Compound	Space group	Case	Method	Result
Ga<sub>6</sub>Al<sub>2</sub>P<sub>7</sub>As	P3m1, no. 156	biaxially strained by +1.5% in the (0001) plane	DFT (PBEsol)	effective mass of electrons 0.18 m0
InAlO3	Pm-3m	at 6 GPa	DFT (LDA)	density of states N(E) averaged over approximately E<sub>F</sub> ± 0.2 eV 0.239 states/eV per atom
Zn<sub>2</sub>SnSiO<sub>6</sub>	R3, no. 146	biaxially strained by +2.4% in the (0001) plane	rigid-ion Morse (force field)	E<sub>strained</sub> − E<sub>unstrained</sub> 14.84 meV atom⁻¹; mean in-plane stress σ<sub>∥</sub> (positive = tensile) 9.365 GPa
WMo<sub>5</sub>N<sub>6</sub>	C2/m, no. 12	[100]–[001] shear strain: +1.12%	DFT (PBE)	average nearest-neighbor distance 2.167 Å; shortest bond length from Mo to its first coordination sphere 2.162 Å; longest Mo–X distance (X = first-shell neighbor) 2.201 Å